Calculations on Cs2SrCaI6 [Fm-3m] with hybrid DFT (HSE06) (remark: without LO-TO splitting) yield an ω_max(Γ) of 176 cm⁻¹.
Calculations on Ca2IrPt3 [R-3m, rhombohedral] with DFT (r2SCAN) (remark: without LO-TO splitting) yield an ω_max(Γ) of 224 cm⁻¹.